Computed values

| compound | space group | method | volume [Å3/atom] |
|---|---|---|---|
| MoUO₄ | Cmmm, orthorhombic | r²SCAN+U | 14 |
| C₁₀H₈N₁₄Zn | P1̄, triclinic | r²SCAN+rVV10 | 11 |
| YRhAs | Pnma | r2SCAN | 18 |
| W₄V₃Ta | Pmmm, orthorhombic | r2SCAN | 15 |
| CdLaCsPo₃ | Cmcm, orthorhombic | r²SCAN+rVV10 | 41 |
| H₁₀O₈Se | P4̄2₁c, tetragonal | r²SCAN+rVV10 | 9 |
| BiAg₂La₅ | I4/mcm, tetragonal | r2SCAN | 32 |
| PdNiMn₆N₂ | P4/mmm, tetragonal | r2SCAN | 12 |